DFT results

Within HISS, a V_O–2H complex near the a-SiO2/β-Ga2O3(-201) interface (1.0 Å into the β-Ga2O3 from interface 1) (remark: one site in one model; a metastable level in HSE06; the passivant doesn't stay bonded at the defect; includes a wider rearrangement of the stack; its depth differs with its charge; the same calculation in HSE06 missed its lab check) is found to have a transition level above valence band of β-Ga2O3 (+3/+2) of 1.69 eV.